Simulation summary

Within HSE06 ΔSCF on r2SCAN+rVV10 geometries, a surface O atom (bonded to Si, and to Al of the adsorbate; 0.3 Å below the adsorbate-free surface's top heavy atom) beside the adsorbed product of the step O-SiMe3* + AlMe3 → O-AlMe2* + SiMe4 (earlier: SiMe3(NMe2) binds at O-H and loses NMe2 as HNMe2) on low-cristobalite SiO₂ (101) facet terminated by single silanols at 4.9/nm² (coverage 0.61 per nm²) (remark: its lab check passed, but had no case like this; the product may have lower forms) is found to have a core-level O 1s binding energy (from the vacuum level of the adsorbate-free surface, calibrated to one measured line) of 536.58 eV and a core-level O 1s binding-energy shift (relative to the substrate's own line) of -1.37 eV.